B2Ru5Zr3 (P4/mbm) by r²SCAN → Bader volume averaged over Zr sites 12.6 Å^3, Bader volume averaged over Ru sites 17.5 Å^3, Bader volume averaged over B sites 8.0 Å^3
LiSb4F13 (I-4) by r²SCAN → Bader volume averaged over Li sites 4.1 Å^3, Bader volume averaged over Sb sites 17.2 Å^3, Bader volume averaged over F sites 14.7 Å^3
CsI4NaTl2 (P2/m) by r2SCAN+rVV10 → Bader volume averaged over Cs sites 38.5 Å^3, Bader volume averaged over Na sites 11.9 Å^3, Bader volume averaged over Tl sites 35.0 Å^3, Bader volume averaged over I sites 57.1 Å^3
H6MgSr2 (P-3m1) by r²SCAN → Bader volume averaged over Sr sites 18.1 Å^3, Bader volume averaged over Mg sites 5.7 Å^3, Bader volume averaged over H sites 11.1 Å^3
C11H13BrN2O2S2 (P-1) by r2SCAN+rVV10 → Bader volume averaged over C sites 9.6 Å^3, Bader volume averaged over H sites 6.0 Å^3, Bader volume averaged over O sites 13.8 Å^3, Bader volume averaged over N sites 13.2 Å^3, Bader volume averaged over S sites 27.7 Å^3, Bader volume averaged over Br sites 34.2 Å^3
Li3Np2PaTe6 (C2/m) by r2SCAN+rVV10 → Bader volume averaged over Li sites 4.3 Å^3, Bader volume averaged over Pa sites 24.0 Å^3, Bader volume averaged over Np sites 23.8 Å^3, Bader volume averaged over Te sites 44.9 Å^3
BaMg3Sn2 (C2/m) by r²SCAN → Bader volume averaged over Ba sites 31.2 Å^3, Bader volume averaged over Mg sites 10.3 Å^3, Bader volume averaged over Sn sites 55.5 Å^3
Heusler Ru2TaAl (Fm-3m) by r²SCAN → Bader volume averaged over Ru sites 19.9 Å^3, Bader volume averaged over Ta sites 12.5 Å^3, Bader volume averaged over Al sites 5.8 Å^3
Mg6Sn6Sr (Immm) by r²SCAN → Bader volume averaged over Sr sites 20.1 Å^3, Bader volume averaged over Mg sites 7.6 Å^3, Bader volume averaged over Sn sites 43.6 Å^3
AuLa4Rh2 (I-42d) by r²SCAN → Bader volume averaged over La sites 24.0 Å^3, Bader volume averaged over Rh sites 30.8 Å^3, Bader volume averaged over Au sites 33.0 Å^3
Cu3NiSr (Cmcm) by r²SCAN → Bader volume averaged over Sr sites 17.6 Å^3, Bader volume averaged over Ni sites 14.7 Å^3, Bader volume averaged over Cu sites 16.0 Å^3
AlGaTi (I41/amd) by r²SCAN → Bader volume averaged over Ti sites 11.9 Å^3, Bader volume averaged over Ga sites 19.3 Å^3, Bader volume averaged over Al sites 15.0 Å^3